Calculated properties

Cs adatom on free-standing graphene with a divacancy, transition-state structure for through-plane migration across the sheet; r²SCAN+rVV10; distance from the sheet's mid-plane: 0.79 Å; Bader charge of Cs: 1.09 e; Hirshfeld moment of Cs: 0.17 μB; net spin moment: 1 μB; shortest Cs-C distance: 2.20 Å; deformation energy of the sheet: 4.67 eV
single Ni adatom on a free-standing pristine InSe monolayer, at its adsorption site; r²SCAN+rVV10 (remark: this method missed its lab check); distance from the sheet's mid-plane: 2.41 Å
single Ne atom on free-standing nanoporous graphene (one hexagon of six C atoms removed, 6 pore-edge atoms substituted by N), in the physisorbed state; r²SCAN+rVV10; distance from the sheet's mid-plane: 1.64 Å; lateral distance from the defect's centre: 0.01 Å; Bader charge of Ne: -0.01 e; shortest distance from the guest Ne to the sheet's N: 3.27 Å; largest displacement of an atom of the sheet: 0.00 Å; net spin moment: 0.00 μB
one Ca atom on free-standing pristine monolayer 1T-SnS2, at the transition state for passing through; r²SCAN+rVV10; distance from the sheet's mid-plane: 2.69 Å; Bader charge of Ca: 1.54 e; Hirshfeld moment of Ca: 0.00 μB; net spin moment: 0 μB; shortest Ca-S distance: 2.59 Å; deformation energy of the sheet: 5.55 eV